HSE06 ΔSCF on r²SCAN+rVV10 geometries run on monoclinic HfO₂(001) hydroxylated to 7.6 bridged OH groups/nm², N atom (bonded to 2 C and Hf, and to Hf of the surface) of intact adsorbed HfCp(NMe2)3, θ = 0.95 nm⁻² (remark: not checked against measurements; partly dissociated, with a bond stretched by over 18%; at best metastable, as a reacted form is lower) finished: N 1s CLS referenced to N bonded to 2 C and Hf in free CpHf(NMe2)3, average of 3 like atoms = -0.20 eV
r2SCAN meta-GGA run on Ti2AlN in P63/mmc, Bi migration by the vacancy mechanism, on Al's site, paired with a vacancy of Al (remark: this method missed its lab check) finished: extrinsic diffusion activation energy (fixed vacancy concentration) = 0.29 eV